CaLaRu2Si4 [Pm, #6]
functional: r2SCAN meta-GGA
Re(ε) at 633 nm: 4.6
dielectric loss factor ε″ at 633 nm wavelength: 14

La3Au2In [P4/mmm, #123]
functional: r2SCAN meta-GGA
Re(ε) at 633 nm: -6.8
dielectric loss factor ε″ at 633 nm wavelength: 20

Li8Pr7Ge10 [Cmmm]
functional: r2SCAN meta-GGA
Re(ε) at 633 nm: 8.3
dielectric loss factor ε″ at 633 nm wavelength: 18

Ni2Si [P4/nmm, #129]
functional: r2SCAN meta-GGA
Re(ε) at 633 nm: -1.1
dielectric loss factor ε″ at 633 nm wavelength: 19

CaTiPd2 [P4/mmm]
functional: r2SCAN meta-GGA
Re(ε) at 633 nm: -3.9
dielectric loss factor ε″ at 633 nm wavelength: 14

MgRhCuAg [F-43m, #216]
functional: r2SCAN meta-GGA
Re(ε) at 633 nm: -7.5
dielectric loss factor ε″ at 633 nm wavelength: 16

Pt3Sn2 [Cmcm, #63]
functional: r2SCAN meta-GGA
Re(ε) at 633 nm: -1.1
dielectric loss factor ε″ at 633 nm wavelength: 17

Mg2Ni2Al [Immm, #71]
functional: r2SCAN meta-GGA
Re(ε) at 633 nm: -4.6
dielectric loss factor ε″ at 633 nm wavelength: 15

Sc5NbZn4 [P4/mmm, #123]
functional: r2SCAN meta-GGA
Re(ε) at 633 nm: 1.5
dielectric loss factor ε″ at 633 nm wavelength: 16

Hf4CNS2 [P-3m1, #164]
functional: r2SCAN meta-GGA
Re(ε) at 633 nm: -2.5
dielectric loss factor ε″ at 633 nm wavelength: 17

Zr2Rh2Au [P4/mbm, #127]
functional: r2SCAN meta-GGA
Re(ε) at 633 nm: 2.0
dielectric loss factor ε″ at 633 nm wavelength: 17

LuAuIn [P-62m, #189]
functional: r2SCAN meta-GGA
Re(ε) at 633 nm: -3.6
dielectric loss factor ε″ at 633 nm wavelength: 20